DFT results

| formula | case | method | remark | result |
|---|---|---|---|---|
| amorphous In2O3 | O atom (bonded to 4 In; 2.55 Å from the defect) at two interstitial H from a split H2 (charge 0; as one H on metal and a hydroxyl; the metals nearest to either H are In at 1.9 Å, In at 2.1 Å, In at 2.6 Å, In at 2.6 Å and In at 3.1 Å) | r2SCAN | not checked against measurements; a learned potential made the glass; includes a lasting rearrangement of the glass; with the core hole its sign may differ | initial-state O 1s core-level shift (CLS) from the mean O binding energy in the defect-free film -0.33 eV; ΔE_B(O 1s, initial state) with respect to the same site in the defect-free cell -0.21 eV |
| amorphous gallium-zinc oxide (5:1 Ga:Zn) | O atom (bonded to 3 Ga; 3.77 Å from the defect) at interstitial H (charge -1; as a hydroxyl; nearest metals Ga at 2.4 Å, Ga at 2.6 Å, Zn at 2.6 Å, Ga at 2.7 Å and Zn at 2.9 Å) | r2SCAN | not checked against measurements; a learned potential made the glass; metals trap two of the electrons; includes a lasting rearrangement of the glass; without the cell's charged background, about 0.2 eV higher per unit of positive charge; with the core hole its sign may differ | initial-state O 1s core-level shift (CLS) from the mean O binding energy in the defect-free film 0.20 eV; ΔE_B(O 1s, initial state) with respect to the same site in the defect-free cell 0.14 eV |
| amorphous indium-gallium oxide (1:1 In:Ga) | O atom (bonded to 1 In and 2 Ga; 2.78 Å from the defect) at interstitial H (charge -1; as H on metal; nearest metals Ga at 1.6 Å, In at 2.0 Å, Ga at 2.7 Å, In at 2.7 Å and Ga at 3.3 Å) | r2SCAN | not checked against measurements; a learned potential made the glass; usually not the lowest form at this charge; without the cell's charged background, about 0.2 eV higher per unit of positive charge; with the core hole its sign may differ | initial-state O 1s core-level shift (CLS) from the mean O binding energy in the defect-free film -0.35 eV; ΔE_B(O 1s, initial state) with respect to the same site in the defect-free cell -0.15 eV |
| amorphous indium-zinc oxide (1:2 In:Zn) | O atom (bonded to 2 In and 2 Zn; 3.63 Å from the defect) at an O vacancy (charge +2; the missing O was bonded to 2 In and 2 Zn; nearest metals Zn at 1.7 Å, In at 2.2 Å, In at 2.3 Å, Zn at 2.9 Å and Zn at 3.2 Å) | r2SCAN | not checked against measurements; a learned potential made the glass; without the cell's charged background, about 0.2 eV higher per unit of positive charge; with the core hole its sign may differ | initial-state O 1s core-level shift (CLS) from the mean O binding energy in the defect-free film -0.16 eV; ΔE_B(O 1s, initial state) with respect to the same site in the defect-free cell -0.25 eV |
| amorphous indium-gallium oxide (1:5 In:Ga) | O atom (bonded to 3 Ga; 3.08 Å from the defect) at interstitial H (charge -1; as a hydroxyl; nearest metals Ga at 2.2 Å, Ga at 2.4 Å, In at 2.7 Å, In at 3.0 Å and Ga at 3.2 Å) | r2SCAN | not checked against measurements; a learned potential made the glass; metals trap two of the electrons, and in HSE06 such forms are almost never as stable as charge +1; includes a lasting rearrangement of the glass; without the cell's charged background, about 0.2 eV higher per unit of positive charge; with the core hole its sign may differ | initial-state O 1s core-level shift (CLS) from the mean O binding energy in the defect-free film 0.42 eV; ΔE_B(O 1s, initial state) with respect to the same site in the defect-free cell -0.10 eV |
| amorphous indium-gallium oxide (1:2 In:Ga) | O atom (bonded to 1 In and 3 Ga; 2.82 Å from the defect) at interstitial H (charge -1; as a hydroxyl; nearest metals In at 2.5 Å, In at 2.5 Å, In at 2.5 Å, Ga at 2.9 Å and Ga at 3.1 Å) | r2SCAN | not checked against measurements; a learned potential made the glass; metals trap two of the electrons, and in HSE06 such forms are almost never as stable as charge +1; includes a lasting rearrangement of the glass; without the cell's charged background, about 0.2 eV higher per unit of positive charge; with the core hole its sign may differ | initial-state O 1s core-level shift (CLS) from the mean O binding energy in the defect-free film 0.15 eV; ΔE_B(O 1s, initial state) with respect to the same site in the defect-free cell 0.04 eV |
| amorphous indium-zinc oxide (1:3 In:Zn) | O atom (bonded to 2 In and 1 Zn; to 2 In and 2 Zn without the defect; 2.85 Å from the defect) at interstitial H (charge -1; as H on metal; nearest metals Zn at 1.6 Å, In at 1.9 Å, Zn at 2.4 Å, Zn at 3.1 Å and Zn at 3.4 Å) | r2SCAN | not checked against measurements; a learned potential made the glass; usually not the lowest form at this charge; without the cell's charged background, about 0.2 eV higher per unit of positive charge; with the core hole its sign may differ | initial-state O 1s core-level shift (CLS) from the mean O binding energy in the defect-free film -0.21 eV; ΔE_B(O 1s, initial state) with respect to the same site in the defect-free cell 0.01 eV |
| amorphous Ga-Zn oxide (Ga:Zn = 2:1) | O atom (bonded to 2 Ga and 1 Zn; 3.99 Å from the defect) at interstitial H (charge +1; as a hydroxyl; nearest metals Ga at 2.3 Å, Zn at 2.6 Å, Zn at 2.6 Å, Ga at 3.0 Å and Zn at 3.3 Å) | r2SCAN | not checked against measurements; a learned potential made the glass; without the cell's charged background, about 0.2 eV higher per unit of positive charge; with the core hole its sign may differ | initial-state O 1s core-level shift (CLS) from the mean O binding energy in the defect-free film 0.33 eV; ΔE_B(O 1s, initial state) with respect to the same site in the defect-free cell 0.32 eV |
| In-Ga-Zn oxide (amorphous, 10:1:1 metal atomic ratio) | O atom (bonded to 4 In; 3.78 Å from the defect) at interstitial H (charge -1; as a hydroxyl; nearest metals In at 2.6 Å, In at 2.6 Å, In at 2.8 Å, In at 2.9 Å and Zn at 2.9 Å) | r2SCAN | not checked against measurements; a learned potential made the glass; metals trap two of the electrons, and in HSE06 such forms are almost never as stable as charge +1; includes a lasting rearrangement of the glass; without the cell's charged background, about 0.2 eV higher per unit of positive charge; with the core hole its sign may differ | initial-state O 1s core-level shift (CLS) from the mean O binding energy in the defect-free film 0.11 eV; ΔE_B(O 1s, initial state) with respect to the same site in the defect-free cell 0.06 eV |
| amorphous Ga-Zn oxide (Ga:Zn = 1:1) | O atom (bonded to 2 Ga and 1 Zn; 3.20 Å from the defect) at an O vacancy (charge 0; the missing O was bonded to 1 Ga and 3 Zn; nearest metals Zn at 1.6 Å, Zn at 1.6 Å, Zn at 1.9 Å, Ga at 2.2 Å and Ga at 3.2 Å) | r2SCAN | not checked against measurements; a learned potential made the glass; with the core hole its sign may differ | initial-state O 1s core-level shift (CLS) from the mean O binding energy in the defect-free film 0.23 eV; ΔE_B(O 1s, initial state) with respect to the same site in the defect-free cell 0.04 eV |
| amorphous In-Ga-Zn oxide (In:Ga:Zn = 3:2:1) | O atom (bonded to 1 In, 1 Ga and 1 Zn; 2.61 Å from the defect) at interstitial H (charge -1; as H on metal; nearest metals In at 1.8 Å, In at 2.2 Å, Zn at 2.8 Å, In at 3.2 Å and Ga at 3.4 Å) | r2SCAN | not checked against measurements; a learned potential made the glass; usually not the lowest form at this charge; without the cell's charged background, about 0.2 eV higher per unit of positive charge; with the core hole its sign may differ | initial-state O 1s core-level shift (CLS) from the mean O binding energy in the defect-free film -0.56 eV; ΔE_B(O 1s, initial state) with respect to the same site in the defect-free cell 0.02 eV |
| In-Ga-Zn oxide (amorphous, 2:3:1 metal atomic ratio) | O atom (bonded to 1 In and 2 Ga; 2.10 Å from the defect) at interstitial H (charge +1; as a hydroxyl; nearest metals Zn at 2.3 Å, Ga at 2.6 Å, In at 2.6 Å, In at 2.7 Å and Ga at 2.9 Å) | r2SCAN | not checked against measurements; a learned potential made the glass; without the cell's charged background, about 0.2 eV higher per unit of positive charge; with the core hole its sign may differ | initial-state O 1s core-level shift (CLS) from the mean O binding energy in the defect-free film 0.47 eV; ΔE_B(O 1s, initial state) with respect to the same site in the defect-free cell 0.27 eV |
| amorphous indium-gallium oxide (2:1 In:Ga) | O atom (bonded to 3 Ga; 2.50 Å from the defect) at an O vacancy holding one H (charge -1; as H on metal; the missing O was bonded to 2 In and 1 Ga; nearest metals Ga at 1.6 Å, In at 1.9 Å, In at 2.4 Å, In at 3.1 Å and Ga at 3.1 Å) | r2SCAN | not checked against measurements; a learned potential made the glass; metals trap two of the electrons, and in HSE06 such forms are almost never as stable as charge +1; without the cell's charged background, about 0.2 eV higher per unit of positive charge; with the core hole its sign may differ | initial-state O 1s core-level shift (CLS) from the mean O binding energy in the defect-free film 0.36 eV; ΔE_B(O 1s, initial state) with respect to the same site in the defect-free cell -0.09 eV |
| amorphous indium-zinc oxide (1:1 In:Zn) | O atom (bonded to 1 In and 2 Zn; to 2 In and 2 Zn without the defect; 3.62 Å from the defect) at interstitial H (charge -1; as H on metal; nearest metals In at 1.9 Å, Zn at 2.0 Å, In at 2.2 Å, In at 3.0 Å and In at 3.4 Å) | r2SCAN | not checked against measurements; a learned potential made the glass; usually not the lowest form at this charge; includes a lasting rearrangement of the glass; without the cell's charged background, about 0.2 eV higher per unit of positive charge; with the core hole its sign may differ | initial-state O 1s core-level shift (CLS) from the mean O binding energy in the defect-free film -0.01 eV; ΔE_B(O 1s, initial state) with respect to the same site in the defect-free cell -0.23 eV |
| In-Ga-Zn oxide (amorphous, 3:1:1 metal atomic ratio) | O atom (bonded to 4 In; 2.73 Å from the defect) at interstitial H (charge +1; as a hydroxyl; nearest metals Ga at 2.4 Å, In at 2.6 Å, In at 2.7 Å, Zn at 2.8 Å and In at 3.0 Å) | r2SCAN | not checked against measurements; a learned potential made the glass; without the cell's charged background, about 0.2 eV higher per unit of positive charge; with the core hole its sign may differ | initial-state O 1s core-level shift (CLS) from the mean O binding energy in the defect-free film 0.70 eV; ΔE_B(O 1s, initial state) with respect to the same site in the defect-free cell 0.00 eV |
| amorphous In-Ga-Zn oxide (In:Ga:Zn = 1:4:1) | O atom (bonded to 3 Ga; 3.69 Å from the defect) at interstitial H (charge +1; as a hydroxyl; nearest metals Ga at 2.3 Å, In at 2.8 Å, Ga at 3.0 Å, Zn at 3.1 Å and Ga at 3.2 Å) | r2SCAN | not checked against measurements; a learned potential made the glass; includes a lasting rearrangement of the glass; without the cell's charged background, about 0.2 eV higher per unit of positive charge; with the core hole its sign may differ | initial-state O 1s core-level shift (CLS) from the mean O binding energy in the defect-free film 0.60 eV; ΔE_B(O 1s, initial state) with respect to the same site in the defect-free cell 0.20 eV |
| amorphous In-Ga-Zn oxide (In:Ga:Zn = 5:1:3) | O atom (neighbours Zn at 1.91 Å (which has 4 O), In at 2.08 Å (5 O), Zn at 2.21 Å (4 O), In at 2.25 Å (6 O); 2.56 Å from the defect) at an O vacancy holding one H (charge -1; as H on metal; the missing O was bonded to 3 In and 1 Zn; nearest metals In at 1.6 Å, In at 2.0 Å, Zn at 2.1 Å, In at 2.7 Å and In at 3.4 Å) | r2SCAN | not checked against measurements; a learned potential made the glass; it may ionize in a larger cell; metals trap two of the electrons, and in HSE06 such forms are almost never as stable as charge +1; without the cell's charged background, about 0.2 eV higher per unit of positive charge; with the core hole its sign may differ | initial-state O 1s core-level shift (CLS) from the mean O binding energy in the defect-free film -0.14 eV; ΔE_B(O 1s, initial state) with respect to the same site in the defect-free cell -0.39 eV |
| amorphous indium-zinc oxide (5:1 In:Zn) | O atom (bonded to 3 In; 2.57 Å from the defect) at interstitial H (charge -1; as H on metal; nearest metals In at 1.9 Å, In at 1.9 Å, In at 2.3 Å, In at 3.0 Å and Zn at 3.6 Å) | r2SCAN | not checked against measurements; a learned potential made the glass; usually not the lowest form at this charge; without the cell's charged background, about 0.2 eV higher per unit of positive charge; with the core hole its sign may differ | initial-state O 1s core-level shift (CLS) from the mean O binding energy in the defect-free film -0.62 eV; ΔE_B(O 1s, initial state) with respect to the same site in the defect-free cell -0.01 eV |
| In-Ga-Zn oxide (amorphous, 2:1:3 metal atomic ratio) | interstitial H (charge -1; with two electrons trapped on metals) | r2SCAN | not checked against measurements; a learned potential made the glass; without the cell's charged background, about 0.2 eV higher per unit of positive charge; with the core hole its sign may differ; most sites may ionize in a larger cell; some sites aren't minima in HSE06; most sites include a lasting rearrangement of the glass; most sites are probably less stable than at charge +1 | initial-state O 1s binding energy shift (averaged over non-hydroxyl O within 4 Å of the defect, relative to the same atoms in the defect-free structure, mean of 29 sites) -0.07 eV; initial-state O 1s binding energy shift (averaged over non-hydroxyl O within 4 Å of the defect, relative to the same atoms in the defect-free structure, minimum of 29 sites) -0.22 eV; initial-state O 1s BE shift (avg. over non-OH O within 4 Å of the defect vs. same atoms without it, max. of 29 sites) 0.14 eV |
| In-Ga-Zn oxide (amorphous, 1:2:1 metal atomic ratio) | O atom (bonded to 2 In and 2 Zn; 2.82 Å from the defect) at an O vacancy (charge +2; the missing O was bonded to 1 In and 2 Ga; nearest metals In at 2.4 Å, Ga at 2.4 Å, Zn at 2.7 Å, Zn at 2.8 Å and Zn at 3.0 Å) | r2SCAN | not checked against measurements; a learned potential made the glass; without the cell's charged background, about 0.2 eV higher per unit of positive charge; with the core hole its sign may differ | initial-state O 1s core-level shift (CLS) from the mean O binding energy in the defect-free film 0.03 eV; ΔE_B(O 1s, initial state) with respect to the same site in the defect-free cell 0.12 eV |
| a-Ga₂O₃ | O atom (bonded to 3 Ga; 2.90 Å from the defect) at an O vacancy with one H 2.9 Å away (charge -1; as H on metal; the missing O was bonded to 3 Ga; the metals nearest to the vacant site are Ga at 1.3 Å, Ga at 1.6 Å, Ga at 2.6 Å, Ga at 3.5 Å and Ga at 3.5 Å) | r2SCAN | not checked against measurements; a learned potential made the glass; metals trap two of the electrons; without the cell's charged background, about 0.2 eV higher per unit of positive charge; with the core hole its sign may differ | initial-state O 1s core-level shift (CLS) from the mean O binding energy in the defect-free film 0.09 eV; ΔE_B(O 1s, initial state) with respect to the same site in the defect-free cell -0.28 eV |
| amorphous gallium-zinc oxide (1:5 Ga:Zn) | O atom (bonded to 1 Ga and 3 Zn; 2.59 Å from the defect) at an O vacancy (charge +2; the missing O was bonded to 1 Ga and 2 Zn; nearest metals Zn at 2.0 Å, Zn at 2.7 Å, Ga at 2.7 Å, Zn at 2.8 Å and Zn at 3.0 Å) | r2SCAN | not checked against measurements; a learned potential made the glass; includes a lasting rearrangement of the glass; without the cell's charged background, about 0.2 eV higher per unit of positive charge; with the core hole its sign may differ | initial-state O 1s core-level shift (CLS) from the mean O binding energy in the defect-free film 0.30 eV; ΔE_B(O 1s, initial state) with respect to the same site in the defect-free cell 0.37 eV |
| In-Ga-Zn oxide (amorphous, 2:1:1 metal atomic ratio) | O atom (bonded to 4 In; 2.79 Å from the defect) at an O vacancy with one H 2.6 Å away (charge -1; as H on metal; the missing O was bonded to 2 In and 2 Zn; the metals nearest to the vacant site are Zn at 1.6 Å, In at 1.9 Å, In at 2.1 Å, Zn at 2.5 Å and Zn at 3.5 Å) | r2SCAN | not checked against measurements; a learned potential made the glass; metals trap two of the electrons, and in HSE06 such forms are almost never as stable as charge +1; without the cell's charged background, about 0.2 eV higher per unit of positive charge; with the core hole its sign may differ | initial-state O 1s core-level shift (CLS) from the mean O binding energy in the defect-free film 0.04 eV; ΔE_B(O 1s, initial state) with respect to the same site in the defect-free cell 0.06 eV |
| In-Ga-Zn oxide (amorphous, 2:1:2 metal atomic ratio) | O atom (bonded to 3 In and 1 Zn; 3.41 Å from the defect) at interstitial H (charge +1; as a hydroxyl; nearest metals Zn at 2.5 Å, Zn at 2.5 Å, Ga at 2.5 Å, In at 2.7 Å and In at 3.2 Å) | r2SCAN | not checked against measurements; a learned potential made the glass; without the cell's charged background, about 0.2 eV higher per unit of positive charge; with the core hole its sign may differ | initial-state O 1s core-level shift (CLS) from the mean O binding energy in the defect-free film 0.21 eV; ΔE_B(O 1s, initial state) with respect to the same site in the defect-free cell 0.31 eV |